Simulation summary

With DFT (r2SCAN), we obtain for tetragonal InRh5Fe4 (P4/mmm, #123) an elastic constant (C11) of 296 GPa, an elastic constant (C12) of 153 GPa, an elastic constant (C13) of 160 GPa, an elastic constant (C33) of 257 GPa, an elastic constant (C44) of 106 GPa and an elastic constant (C66) of 107 GPa.
With DFT (r2SCAN), we obtain for orthorhombic YSi (Cmcm, #63) an elastic constant (C11) of 158 GPa, an elastic constant (C12) of 54.8 GPa, an elastic constant (C13) of 61.9 GPa, an elastic constant (C22) of 146 GPa, an elastic constant (C23) of 46.4 GPa and an elastic constant (C33) of 177 GPa.
With DFT (r2SCAN), we obtain for monoclinic Ir2Co3 (C2/m, #12) an elastic constant (C46) of -5.1 GPa.
Calculations on rhombohedral Zn3Au3Mg (R-3, #148) with DFT (r2SCAN) yield an elastic constant (C11) of 138 GPa, an elastic constant (C12) of 75.9 GPa, an elastic constant (C13) of 85.6 GPa, an elastic constant (C33) of 166 GPa, an elastic constant (C44) of 38.3 GPa and an elastic constant (C14) of 0.3 GPa.
With DFT (r2SCAN), we obtain for Y2Ni3IrAs4 (P-4m2) an elastic constant (C11) of 190 GPa, an elastic constant (C12) of 106 GPa, an elastic constant (C13) of 118 GPa, an elastic constant (C33) of 215 GPa, an elastic constant (C44) of 48.8 GPa and an elastic constant (C66) of 18.3 GPa.
Calculations on C4H12CoN2O6S2 (P21/c) with r2SCAN+rVV10 yield an elastic constant (C44) of 15.6 GPa, an elastic constant (C55) of 18.1 GPa, an elastic constant (C66) of 16.6 GPa, an elastic constant (C15) of 3.8 GPa, an elastic constant (C25) of 4.1 GPa and an elastic constant (C35) of 6.3 GPa.
With DFT (r2SCAN), we obtain for La2FeRhGe4 (Amm2) an elastic constant (C44) of 60.0 GPa, an elastic constant (C55) of 51.7 GPa and an elastic constant (C66) of 35.5 GPa.
With DFT (r2SCAN), we obtain for Mo3CrB4 (Imm2) an elastic constant (C11) of 528 GPa, an elastic constant (C12) of 156 GPa, an elastic constant (C13) of 174 GPa, an elastic constant (C22) of 555 GPa, an elastic constant (C23) of 171 GPa and an elastic constant (C33) of 557 GPa.
With DFT (r2SCAN), we obtain for monoclinic Na5SiP3 (P21/c, #14) an elastic constant (C46) of -1.1 GPa.
With DFT (r2SCAN), we obtain for Cu (Fm-3m) an elastic constant (C11) of 202 GPa, an elastic constant (C12) of 144 GPa and an elastic constant (C44) of 91.5 GPa. Experiment gives it a C11 of 170 GPa (fcc, single crystal, listed beside 0 K calculations), a C12 of 121.4 GPa (A1, single crystal, 298 K, adiabatic) and a C44 of 75 GPa (cubic, single crystal, 298 K).
Calculations on monoclinic Bi2BaS4 (Cc, #9) with r2SCAN+rVV10 yield an elastic constant (C44) of 14.8 GPa, an elastic constant (C55) of 14.2 GPa, an elastic constant (C66) of 15.4 GPa, an elastic constant (C15) of 0.3 GPa, an elastic constant (C25) of 3.0 GPa and an elastic constant (C35) of 3.7 GPa.
Calculations on monoclinic AlPSe (P21/m, #11) with r2SCAN+rVV10 yield an elastic constant (C11) of 22.6 GPa, an elastic constant (C12) of 3.2 GPa, an elastic constant (C13) of 6.6 GPa, an elastic constant (C22) of 112 GPa, an elastic constant (C23) of 16.0 GPa and an elastic constant (C33) of 56.9 GPa.